1. unsupported (0001) nanosheet of 7 cation layers taken from the wurtzite polymorph of ZnO (P6_3mc), 2×2 cell, with 2 × (OH⁻ added on the positive face and H⁺ added on the negative face), doped with 1 Ga for Zn and 1 N for O per 36 Å² cell, dopants in the outermost cation layer at the polarization's positive face: r2SCAN on r2SCAN+rVV10 geometries (remark: the same calculation in r2SCAN+rVV10 missed its lab check) ΔE_seg(Ga) relative to the middle of the film, < 0 if favorable -0.346 eV per Ga
2. low-density a-InGaZnO4 (ρ = 5.53 g/cm³), Zn atom (bonded to 4 O; to 5 O without the defect; 3.73 Å from the defect) at an O vacancy with one H 2.5 Å away (charge -1; as H on metal; the missing O was bonded to 4 In; the metals nearest to the vacant site are In at 1.9 Å, In at 2.0 Å, In at 2.5 Å, In at 2.7 Å and Ga at 3.6 Å): LAK on r2SCAN geometries (remark: such values missed their lab check; a learned potential made the glass; metals trap two of the electrons, and in HSE06 such forms are almost never as stable as charge +1; includes a lasting rearrangement of the glass) C_Q(⁶⁷Zn) 13.2 MHz
3. gaseous Zr(OMe)4(NHMe2), name: (dimethylamine)tetramethoxozirconium: binary-encounter-Bethe (BEB) theory on Hartree-Fock orbitals with an ωB97M-V threshold (remark: not checked against measurements) peak total electron-impact ionisation cross-section 29.9 Å², incident electron energy at maximum ionization cross section 82 eV
4. F/Au(100) with 5.9 F atoms nm⁻² adsorbed on the originally clean surface, reaction F(g) → F(surface), surface area of 1.34 nm² per cell: RPBE//r2SCAN+rVV10 (remark: r2SCAN+rVV10 missed its lab check) cumulative average reaction energy up to this coverage, starting from zero -2.52 eV
5. F loss from SiCl3F* to give SiCl3* and F* on the Si-terminated (210) facet of HfSi (axis convention b < c < a): harmonic transition-state theory on rev-vdW-DF2 (remark: this method missed its lab check on barriers; the path may rise further; only an estimate, as no saddle converged; further bonds break past the saddle) log₁₀ of the forward rate constant kf (s⁻¹) at 200 °C 10.8, log₁₀ of the forward rate constant kf (s⁻¹) at 300 °C 11.1, log₁₀ of the forward rate constant kf (s⁻¹) at 400 °C 11.2, log10 of the reverse rate coefficient in s⁻¹ per surface site at 300 °C, for unit coverages of the reacting species -5.1, log10 γ at 300 °C, γ = reaction probability per gas-surface collision -0.5
6. cubic magnesium cadmium telluride Mg3CdTe4 (P-43m, #215), magnesium-site germanium (GeMg), chemically ordered alloy: G0W0@r2SCAN + r2SCAN+rVV10 relaxation energies (remark: spin-orbit coupling matters here, and is left out; the host's gap may be too narrow; not converged with the cell's size; not checked against measurements) (2+/+) level relative to the valence band maximum 1.02 eV, (+/0) level relative to the valence band maximum 1.37 eV
7. amorphous Ga-Zn mixed oxide with a molar Ga-to-Zn ratio of 1:5, O atom (bonded to 4 Zn; 3.74 Å from the defect) at an O vacancy (charge +2; the missing O was bonded to 1 Ga and 2 Zn; nearest metals Ga at 2.4 Å, Zn at 2.7 Å, Zn at 2.7 Å, Zn at 2.7 Å and Zn at 2.8 Å): HSE06 on r2SCAN geometries (remark: such values missed their lab check; a learned potential made the glass) oxygen-17 quadrupolar coupling C_Q 1.41 MHz
8. monoclinic (P21/c) HfO2 with Ca on 3.12% of the cation sites and W on 3.12% of the cation sites, stress-free, one quasi-random Hf30CaWO64 cell: r²SCAN (remark: not checked against measurements) mean optical dielectric constant 4.60
9. gas-phase reaction Hf(CH3O)(MeCp)2(CH3) + SiH(NH2)3 → HfH(MeCp)2(CH3) + Si(NH2)3(OCH3), second reactant: a molecular model of a hydride on nitride; surface modeled: silicon nitride: PBE0-D3(BJ)//ωB97X-D3(BJ) (remark: not checked against measurements) ΔHr(T = 298 K) 29.5 kJ mol⁻¹
10. non-crystalline In–Ga–Zn oxide with [In]:[Ga]:[Zn] = 1:3:6, O atom (bonded to 1 Ga and 2 Zn; 2.80 Å from the defect) at an O vacancy holding two H (charge 0; as two H on metals; the missing O was bonded to 4 Zn; nearest metals Zn at 1.8 Å, Zn at 2.1 Å, Zn at 2.4 Å, Zn at 2.8 Å and Ga at 3.4 Å): r²SCAN (remark: such values missed their lab check; a learned potential made the glass) oxygen-17 quadrupolar coupling C_Q 3.39 MHz, quadrupole asymmetry parameter η 0.25
11. monoclinic ZrO2 (P21/c), Ca on Zr's site next to a vacancy of O, charge -1, spin 1/2, on the O site with 3 Zr at a mean 2.09 Å, about C1 symmetry, nucleus: Zr with 7 O at 2.06 to 2.27 Å, 3.4 Å from the atom with the most spin: HSE (remark: hardly checked against measurements for such a metal; much of the isotropic part may be the PAW potential's error; the isotropic part is numerically unsure by about 3 MHz; the orbital term is left out, and may be large; the isotropic part lacks core polarization) ⁹¹Zr isotropic hyperfine coupling constant -9.36 MHz
12. one S atom on free-standing monolayer h-BN with a six-atom hole (one ring) whose 6 rim atoms each carry one H, at the transition state for passing through: r2SCAN+rVV10 (remark: bonds of the sheet break open) ω_max of the guest (harmonic, fixed sheet) 474 cm^-1, 2nd highest harmonic vibrational frequency of the guest (sheet fixed) 400 cm^-1, 3rd highest harmonic vibrational frequency of the guest (sheet fixed) 125 cm^-1